crystal	space group	method	result
monoclinic Ag2CS3	P21/m	r2SCAN	⟨dNN⟩ for S 1.710 Å
monoclinic Ag3C3N3S2Te	Cm	HSE06	⟨dNN⟩ for S 1.661 Å; ⟨dNN⟩ for Te 2.034 Å